Simulation summary

- interstitially dissolved O in the subsurface region of NiSi(010) terminated by Ni and Si, b < a < c setting, O coverage 1.7 nm⁻², lowest-energy site ≤ 2.15 Å deep: RPBE on rescaled rev-vdW-DF2 geometries (remark: the same calculation in rev-vdW-DF2 missed its lab check on pure metals) absorption energy (O taken from gaseous H2O minus H2, negative if exothermic) 2.14 eV, energy relative to O on the surface 2.97 eV
- H-covered Si(100)-p(2×1) with all dimers doubly occupied (one H per dimer Si), C atom (in C5H12CuNO; bonded to 2 H, N and C) of the adsorbed product of the step Si-H* + Cu(dmap)2 → Si-Cu(dmap)* + Hdmap (dmap = 1-dimethylamino-2-propoxo), adsorbate coverage of 0.85 per nm²: PBEsol ΔSCF on r2SCAN+rVV10 geometries (remark: not checked against measurements; the product may have lower forms) core-level C 1s binding-energy shift (relative to C bonded to 4 H in gaseous CH4) -0.47 eV
- gallium(III) phosphide (GaP), O atom occupying a P lattice site next to a Mg atom occupying a Ga lattice site, charge -2, Cs symmetry, local vibrational mode: the 2nd highest of 4, shared by the defect's O and Mg: RPBE at r2SCAN's lattice harmonic wavenumber (64-site cell, one k-point) 492 cm-1
- amorphous gallium zinc oxide with an atomic Ga:Zn ratio of 1:1, O atom (neighbours Zn at 1.82 Å (which has 3 O), Zn at 1.86 Å (4 O), Zn at 1.97 Å (4 O); 3.28 Å from the defect) at an O vacancy (charge 0; the missing O was bonded to 2 Ga and 2 Zn; nearest metals Ga at 1.4 Å, Ga at 1.6 Å, Zn at 2.3 Å, Zn at 2.8 Å and Zn at 2.9 Å), 1 eV smearing, energy calibration from the experimental ZnO peak position: r2SCAN with half a core hole (remark: not checked against measurements; a learned potential made the glass) peak cross-section of the O K-edge absorption (1st of 3 peaks) 1.00 Mb, peak cross-section of the O K-edge absorption (2nd of 3 peaks) 0.49 Mb, peak cross-section of the O K-edge absorption (3rd of 3 peaks) 0.57 Mb
- gaseous MnCp(CO)2(NH3), name: amminedicarbonyl(cyclopentadienyl)manganese: ωB97X-D3(BJ) Hirshfeld charge on the Mn atom 0.01 e, Hirshfeld charge on the cyclopentadienyl ligand -0.03 e, Hirshfeld charge on each carbonyl ligand -0.12 e, Hirshfeld charge on the ammine ligand 0.26 e
- the transition state of the gas-phase protolysis Rh(EtCp)(cod) + HI → Rh(cod)I + EtCpH, singlet path; EtCpH: 1-ethylcyclopentadiene, cod: 1,5-cyclooctadiene: ωB97X-D3(BJ) Rh-C distance (breaking bond) 2.20 Å, Rh-C Mayer bond order (breaking bond) 1.86, H-I distance (breaking bond) 2.05 Å, H-I Mayer bond order (breaking bond) 0.47, Rh-I distance (forming bond) 3.93 Å, Rh-I Mayer bond order (forming bond) 0.09
- amorphous SiO2 with 4.1 OH per nm², etch step (*O)2SiF2 + ClF3(g) → (*O)SiF3 + *OClF2 (ClF3 breaking the Si-O back bond; once the site has reacted with 1 HF), at the Si that starts bonded to F at 1.57, F at 1.58, O at 1.60 and O at 1.61 Å, whose 1.61 Å bond breaks, 1.45 nm² cell: r2SCAN+rVV10 (remark: one patch of a glass that a learned potential made; one site of one small amorphous model; the surface is metastable, as it has a lower form) highest occupied level of the slab (before the step, relative to vacuum) -8.03 eV, lowest unoccupied level of the slab (before the step, relative to vacuum) -1.70 eV, change in the cell's outward dipole (at the transition state, from the surface before the step) -0.41 e Å
- amorphous indium zinc oxide with an atomic In:Zn ratio of 1:5, O atom (of those within 4 Å) whose 1s level changes most at an O vacancy holding one H (charge -1; with two electrons trapped on metals): HSE06 ΔSCF on r2SCAN geometries (remark: not checked against measurements; a learned potential made the glass; without the cell's charged background, about 0.2 eV higher per unit of positive charge; most sites may ionize in a larger cell; some sites include a lasting rearrangement of the glass; most sites are probably less stable than at charge +1) core-level O 1s binding-energy shift (relative to its element's mean in the defect-free film, mean over 19 sites) -0.42 eV, core-level O 1s binding-energy shift (relative to its element's mean in the defect-free film, lowest of 19 sites) -0.83 eV, core-level O 1s binding-energy shift (relative to its element's mean in the defect-free film, highest of 19 sites) 0.22 eV, core-level O 1s binding-energy shift (relative to its element's mean in the defect-free film, mean over the 4 sites where it's bonded to 2 In and 2 Zn) -0.56 eV, core-level O 1s binding-energy shift (relative to its element's mean in the defect-free film, mean over the 7 sites where it's bonded to 1 In and 3 Zn) -0.37 eV, core-level O 1s binding-energy shift (relative to its element's mean in the defect-free film, mean over the 6 sites where it's bonded to 4 Zn) -0.32 eV
- a regular In-O bond near the interface of Al2O3 on cation-terminated In0.5Ga0.5As(001), 0.5 Å into the amorphous Al2O3 from interface 1, the upper cation-terminated (001) face of In0.5Ga0.5As against Al2O3, total charge 0, reaction: among the atoms of In-O + H2, a step that breaks As-In, As-In, Ga-O, In-O and H-H and forms In-O, In-O, Ga-H and O-H: r2SCAN+rVV10 (remark: one path at one site in one model; a more direct path may be much lower; not checked against measurements) forward barrier 0.55 eV
- zinc-blende GaAs (F-43m), Ga on As's site next to Ga on As's site, charge +1, spin 1/2, about Cs symmetry, nucleus: Ga with 2 As at 2.42 Å and 2 Ga at 2.43 to 2.63 Å, 2.63 Å from the atom with the most spin: r2SCAN on HSE06 geometries (remark: the ground state is unsure; the isotropic part lacks core polarization; in a test radical the isotropic part was over 25% off the all-electron value) isotropic ⁶⁹Ga hyperfine coupling a -31.4 MHz, axial ⁶⁹Ga hyperfine coupling b (A∥ = a + 2b) -1.85 MHz
- a-In–Ga–Zn–O with cation ratio In:Ga:Zn = 1:3:2, In atom (bonded to 5 O; 3.37 Å from the defect) at an O vacancy (charge 0; the missing O was bonded to 1 In and 2 Zn; nearest metals Zn at 1.8 Å, In at 1.8 Å, Zn at 1.8 Å, In at 3.4 Å and In at 3.4 Å): LAK on r2SCAN geometries (remark: such values missed their lab check, which had only other elements; a learned potential made the glass) quadrupole coupling C_Q of ¹¹⁵In -219 MHz
- shorted metal/Al₀.₆₇Sc₀.₃₃N/metal structure ((0001)-oriented wurtzite film, Ru(0001) electrodes), 8 cation planes thick, ordered alloy with zigzag chains of the rarer cation, hcp Ru strained to fit the film, abrupt single-domain model, with 1/3 N added for each outermost cation at its top interface, polarized away from the top interface: r2SCAN+rVV10 (remark: not checked against measurements) out-of-plane zero-field polarization of the structure in the film's middle (counted from the layered hexagonal structure) 104.7 μC/cm², electric displacement field in the film's middle 103.8 μC/cm², out-of-plane strain in the film's middle (relative to the bulk at the same in-plane lattice) -0.1 %, mean out-of-plane polar cation-anion offset in the bulk 0.50 Å